Li13Ni9O22 in P-1 by DFT (r2SCAN) → bulk modulus B0 134 GPa
hcp Lu by r²SCAN+rVV10 → bulk modulus B0 49 GPa [experiment: bulk modulus = 47.6 GPa (hcp, 300 K)]
Cu8Ga7MoO16 in P1, triclinic by DFT (r2SCAN) → bulk modulus B0 110 GPa
In2AlN3 in Cmc21, orthorhombic by DFT (r2SCAN) → bulk modulus B0 161 GPa
La2SnO in P4/nmm, tetragonal by DFT (r2SCAN) → bulk modulus B0 68 GPa
LaMgSb2 in P4/nmm, tetragonal by DFT (r2SCAN) → bulk modulus B0 52 GPa
Cu2SiSe3 in Cc, monoclinic by r²SCAN+rVV10 → bulk modulus B0 76 GPa
PuIn4 in Imma by DFT (r2SCAN) → bulk modulus B0 55 GPa
kotulskite (PdTe) in P63/mmc by r²SCAN+rVV10 → bulk modulus B0 111 GPa
Y4IrSi3 in Pmm2, orthorhombic by DFT (r2SCAN) → bulk modulus B0 95 GPa
Cu3O2(BO3) in P21/c, monoclinic by DFT (r2SCAN) → bulk modulus B0 68 GPa
TmAgW2O8 in P2/c, monoclinic by DFT (r2SCAN) → bulk modulus B0 110 GPa
Li2Zr6BCl15 in I4/mmm, tetragonal by r²SCAN+rVV10 → bulk modulus B0 38 GPa
Bi3SbTe2 in P3m1, trigonal by r²SCAN+rVV10 → bulk modulus B0 36 GPa
Ho2Rh3Ga5 in Ibam, orthorhombic by DFT (r2SCAN) → bulk modulus B0 132 GPa
Mg2Pt in Fd-3m, cubic by DFT (r2SCAN) → bulk modulus B0 87 GPa
Ti3AlN in Pm-3m, cubic by DFT (r2SCAN) → bulk modulus B0 174 GPa
La4Sb3S in P2/c, monoclinic by DFT (r2SCAN) → bulk modulus B0 60 GPa
BaPdAs in P-6m2, hexagonal by DFT (r2SCAN) → bulk modulus B0 65 GPa
LuZrRu2 in Fm-3m by DFT (r2SCAN) → bulk modulus B0 168 GPa
PtIn in C2/m by DFT (r2SCAN) → bulk modulus B0 146 GPa
ScZr2NbC4 in Cmmm, orthorhombic by DFT (r2SCAN) → bulk modulus B0 232 GPa
Y7CuI12 in R-3, rhombohedral by r²SCAN+rVV10 → bulk modulus B0 26 GPa
MgV3O8 in P21/c by r²SCAN+U → bulk modulus B0 104 GPa